Simulation summary

1. MgZnO2 (Pmmn), -1.5% biaxial strain in the (100) plane: DFT-LDA strain-induced change in total energy 5.184 meV atom⁻¹, direction-averaged in-plane stress σip (positive for tension) -6.126 GPa
2. wurtzite cadmium sulfide, +0.75% shear strain between [0001] and [1-100]: PET-OMat-S+D3(BJ) (machine-learned potential) strain-induced change in total energy 0.048 meV atom⁻¹, τ 0.094 GPa
3. rhombohedral potassium hexafluoroarsenate (R3̄), -3% uniaxial strain along [0001]: r2SCAN meta-GGA strain-induced change in total energy 1.882 meV atom⁻¹, σ (uniaxial, tension positive) -1.563 GPa
4. zincblende indium phosphide (F4̄3m), -2% biaxial strain in the (110) plane: DFT-LDA strain-induced change in total energy 8.499 meV atom⁻¹, direction-averaged in-plane stress σip (positive for tension) -2.758 GPa
5. rock-salt ZnO (Fm-3m), -0.75% uniaxial strain along [001]: r2SCAN meta-GGA strain-induced change in total energy 0.243 meV atom⁻¹, σ (uniaxial, tension positive) -1.048 GPa
6. tetragonal cesium beryllium phosphide CsBe₄P₃ (P4/mmm), -1% uniaxial strain along [100]: GAM strain-induced change in total energy 0.816 meV atom⁻¹, σ (uniaxial, tension positive) -1.509 GPa
7. stannite copper zinc germanium selenide, -2.4% uniaxial strain along [100]: DFT-LDA strain-induced change in total energy 1.959 meV atom⁻¹, σ (uniaxial, tension positive) -1.224 GPa
8. monoclinic calcium magnesium selenide CaMg₃Se₄ (Cm), -3.6% uniaxial strain along [010]: DFT (PBEsol) strain-induced change in total energy 3.882 meV atom⁻¹, σ (uniaxial, tension positive) -1.266 GPa